First-principles data

NiTlTe (C2/m), at the lattice parameters of NiTlSe
functional: r2SCAN meta-GGA
average DOS within approximately ±0.2 eV of the Fermi level: 0.329 states/eV per atom

RhNi3Al4 (P4/mmm)
functional: rev-vdW-DF2
average DOS within approximately ±0.2 eV of the Fermi level: 0.511 states/eV per atom

LaY4Cd5 (P4/mmm)
functional: r2SCAN meta-GGA
average DOS within approximately ±0.2 eV of the Fermi level: 0.937 states/eV per atom

AgCuBi (I4/mmm)
functional: PBEsol+D3(BJ)
average DOS within approximately ±0.2 eV of the Fermi level: 0.392 states/eV per atom

Ti2Al7 (Fmmm)
functional: r2SCAN meta-GGA
average DOS within approximately ±0.2 eV of the Fermi level: 0.487 states/eV per atom

Y4PdAu2Zn (R-3m)
functional: r²SCAN+rVV10
average DOS within approximately ±0.2 eV of the Fermi level: 0.527 states/eV per atom

Pt7Pd (Fm-3m), at 3 GPa
functional: r2SCAN meta-GGA
average DOS within approximately ±0.2 eV of the Fermi level: 1.794 states/eV per atom

CaCu2Al (P6_3/mmc)
functional: r2SCAN meta-GGA
average DOS within approximately ±0.2 eV of the Fermi level: 0.400 states/eV per atom